DFT results

Task: estimate the hybrid DFT (HSE06) result for the Asᵢ defect in alpha-BeO (charge state +3).
Answer: d_NN(As–O) 1.78 Å, As–O stretching force constant for the nearest O atom 20.6 eV/Å², distance from As to each of its 2nd to 3rd closest O neighbors 1.83 Å, bond-stretching force constant between arsenic and each of its 2nd to 3rd closest oxygen atoms 13.1 eV/Å², separation between arsenic and its 4th closest neighboring oxygen atom 1.87 Å and As–O stretching force constant for the 4th nearest O atom 7.9 eV/Å²